vdW-DF3-opt2 gives orthorhombic Ga3As2SCl in Pmn2_1, No. 31 a formation energy of -0.59 eV/atom. r2SCAN+rVV10 gives orthorhombic NbOF3 in Imm2, No. 44 a formation energy of -3.22 eV/atom. r2SCAN+rVV10 predicts that hexagonal KBaAs in P6_3/mmc, No. 194 has a formation energy of -1.01 eV/atom. r2SCAN+rVV10 gives monoclinic CsAsO2 in C2/m, No. 12 a formation energy of -1.62 eV/atom. r2SCAN+rVV10 gives hexagonal La3TaBi2Sb3 in P6_3/mcm, No. 193 a formation energy of -0.97 eV/atom. r2SCAN predicts that tetragonal Cs2ZnO2 in I4/mmm, No. 139 has a formation energy of -1.40 eV/atom. r2SCAN gives TiPd3In2 in P-3m1 a formation energy of -0.60 eV/atom. r2SCAN+rVV10 predicts that rhombohedral SrMg4Sb2Te2 in R-3m, No. 166 has a formation energy of -0.92 eV/atom. r2SCAN predicts that SmVO4 in P21/c has a formation energy of -3.23 eV/atom. r2SCAN gives triclinic Zr7TiO16 in P1, No. 1 a formation energy of -3.65 eV/atom. r2SCAN predicts that orthorhombic La2O2(CN2) in Cmce, No. 64 has a formation energy of -2.33 eV/atom. r2SCANh gives rhombohedral NaZn4N3 in R-3m, No. 166 a formation energy of -0.08 eV/atom. r2SCAN+rVV10 gives tetragonal BeCdSi2As4 in I-4, No. 82 a formation energy of -0.20 eV/atom. r2SCAN+rVV10 gives Mo2O6·H2O in R3 a formation energy of -1.79 eV/atom. r2SCAN gives CaPbTi2O6 in R3 a formation energy of -2.97 eV/atom. r2SCAN+U predicts that trigonal NiGe3F6 in P3m1, No. 156 has a formation energy of -1.78 eV/atom. r2SCAN predicts that hexagonal HfZr3 in P6_3/mmc, No. 194 has a formation energy of 0.06 eV/atom. r2SCAN predicts that triclinic ZnV2O6 in P-1, No. 2 has a formation energy of -2.33 eV/atom. r2SCAN+rVV10 gives orthorhombic SiB3N3H4 in Pmn2_1, No. 31 a formation energy of -0.76 eV/atom. HSE06 gives monoclinic PbWO4 in Cc, No. 9 a formation energy of -1.84 eV/atom. Experimentally, PbWO4 (I41/a) has a formation enthalpy of -1122 kJ/mol (298 K). rev-vdW-DF2 predicts that orthorhombic TaI5 in Pnma, No. 62 has a formation energy of -0.44 eV/atom. Experiment gives TaI5 (phase not stated) a formation enthalpy of -79.7 kcal/mol (298 K). HSE06+D3 predicts that GaTaTe4 in Cmc21 has a formation energy of -0.34 eV/atom. HSE06 predicts that Rb2Zn3Te4 in Ibam has a formation energy of -0.83 eV/atom. r2SCAN gives orthorhombic Sc3RuC4 in Immm, No. 71 a formation energy of -0.59 eV/atom.